Computed values

epsilon-dititanium nitride
functional: r²SCAN+rVV10
shear modulus: 123 GPa
Young's modulus: 312 GPa

beta-UNiO4
functional: r²SCAN+U
formation energy: -2.66 eV per atom

Al2Si2O7 (C2/m, #12)
functional: r2SCAN
shear modulus: 76 GPa
Young's modulus: 201 GPa

CuAg2PS4 (Pmn2_1, #31)
functional: a search for surface states (r²SCAN)
remark: may differ on a face or cut of like energy
calculated part of the gap that surface states fill: 0.00 eV
calculated reach of filled surface states into the gap: 0.00 eV
calculated reach of empty surface states into the gap: 0.00 eV